Task: estimate the r2SCAN ΔSCF result for the Cl_O–Cl_O complex in red copper oxide (Cu₂O) (Pn-3m, no. 224) (charge 0, atom: Cl with 6 Cu at 2.33 to 2.75 Å and 1 O at 2.84 Å, part of the defect) (remark: such values missed their lab check, which had only other elements).
Answer: initial-state Cl 2p binding-energy shift with respect to the Cl_O defect with charge +1 -3.04 eV